* rhombohedral Ti₇C₃N₄ (R-3m): HSE06 formation energy from the elements -1.53 eV per atom
* orthorhombic Co₃NiSiGe(100) (Pmn2₁), 5.5 Å thick film: HSE06 (remark: doubtful) workfunction 4.54 eV
* triclinic Sn₂Si₅CGe₆ (P1), Cuᵢ[0], 28-atom supercell, referenced to the pure elements: MACE-MPA-0 (machine-learned potential) defect formation enthalpy ΔHf 0.11 eV
* tetragonal Hf₃Mn₂Ag (P4/mmm): r2SCAN electronic density of states near the Fermi level (within about 0.4 eV) 0.716 states/eV per atom
* Ti3MoAl2 (P-3m1), (10-10) surface, 15.4 Å film: r2SCAN electronic density of states near the Fermi level (within about 0.2 eV) 0.587 states/eV per atom
* cubic MnRhNiGa(110) (F-43m), 8.3 Å thick film: HSE06 workfunction 4.55 eV
* rhombohedral Ba₂MgB₂O₆ (R-3m), Cl_O, 1 out of 24: r2SCAN ΔE_sub 5.03 eV
* tetragonal BaSnSO₂ (P4/mmm): RPA@r²SCAN (remark: doubtful: the cell and its end members may not have kept one structure) E_mix (ref. BaSnO₃ and BaSnS₃, both Pm-3m) 205.2 meV/atom
* CuAgP2Se2 (Pmc21): r²SCAN-L (remark: doubtful: it includes the strain energy of another functional's geometry) formation energy from the elements -0.09 eV per atom
* monoclinic NaErCl₄ (P2/c): HISS theoretical band gap 5.80 eV
* monoclinic VNi₂Ge(010) (P2₁/m), 7.6 Å thick film: r2SCAN mean distance to the closest neighbouring atom 2.375 Å, slab thickness between the outermost nuclei 6.115 Å, shortest interatomic distance 2.308 Å
* CrFe5Al4 (P4/mmm), neutral Fe vacancy (site 1 of 3), 40-atom cell: PBEsol mean radial displacement of the defect's first coordination shell (positive outward) -0.033 Å, maximum host-atom displacement 0.061 Å